Simulation summary

compound; space group; case; method; result
orthorhombic HfZrTi2N4; No. 25; -; PBEsol+DMFT; "largest local d moment surviving at long times in the paramagnet 0.070 Bohr magnetons; largest instantaneous d-shell moment m_inst 1.409 Bohr magnetons; quasiparticle mass enhancement factor m*/mb 1.085"
PtRuCuAl; P42/mmc; -; PBEsol+DMFT; "largest local d moment surviving at long times in the paramagnet 0.300 Bohr magnetons; largest instantaneous d-shell moment m_inst 1.449 Bohr magnetons; quasiparticle mass enhancement factor m*/mb 1.232"
orthorhombic TiWIrAl3; No. 38; -; PBEsol+DMFT; "largest local d moment surviving at long times in the paramagnet 0.078 Bohr magnetons; largest instantaneous d-shell moment m_inst 1.572 Bohr magnetons; quasiparticle mass enhancement factor m*/mb 1.037"
tetragonal Sc2MnFeAu8; No. 139; -; PBEsol+DMFT; "largest local d moment surviving at long times in the paramagnet 3.876 Bohr magnetons; largest instantaneous d-shell moment m_inst 3.966 Bohr magnetons"
monoclinic NiWSe4; No. 13; -; PBEsol+DMFT; "largest local d moment surviving at long times in the paramagnet 0.129 Bohr magnetons; largest instantaneous d-shell moment m_inst 0.960 Bohr magnetons; quasiparticle mass enhancement factor m*/mb 1.125"
cubic Nb3WO8; No. 221; -; PBEsol+DMFT; "largest local d moment surviving at long times in the paramagnet 1.446 Bohr magnetons; largest instantaneous d-shell moment m_inst 1.894 Bohr magnetons; quasiparticle mass enhancement factor m*/mb 3.297"
V2AlC MAX phase; -; under uniaxial strain of -2% in the [11-20] direction; PBEsol+DMFT; "largest local d moment surviving at long times in the paramagnet 0.161 Bohr magnetons; largest instantaneous d-shell moment m_inst 1.786 Bohr magnetons; quasiparticle mass enhancement factor m*/mb 1.218"
trigonal NbWSiC3; No. 156; -; PBEsol+DMFT; "largest local d moment surviving at long times in the paramagnet 0.086 Bohr magnetons; largest instantaneous d-shell moment m_inst 1.621 Bohr magnetons; quasiparticle mass enhancement factor m*/mb 1.030"
monoclinic Nb4As3P; No. 5; -; PBEsol+DMFT; "largest local d moment surviving at long times in the paramagnet 0.066 Bohr magnetons; largest instantaneous d-shell moment m_inst 1.728 Bohr magnetons"
orthorhombic ZrVNb2N4; No. 25; -; PBEsol+DMFT; "largest local d moment surviving at long times in the paramagnet 0.247 Bohr magnetons; largest instantaneous d-shell moment m_inst 1.721 Bohr magnetons; quasiparticle mass enhancement factor m*/mb 1.182"
orthorhombic MoCo2; No. 71; -; PBEsol+DMFT; "largest local d moment surviving at long times in the paramagnet 0.344 Bohr magnetons; largest instantaneous d-shell moment m_inst 1.754 Bohr magnetons; quasiparticle mass enhancement factor m*/mb 1.585"
tetragonal K2TlVSe4; No. 121; -; PBEsol+DMFT; "largest local d moment surviving at long times in the paramagnet 0.012 Bohr magnetons; largest instantaneous d-shell moment m_inst 1.738 Bohr magnetons"